Ti₄MnFe (space group P4/mmm) | r2SCAN meta-GGA | magnetic moment: 0.37 μB per atom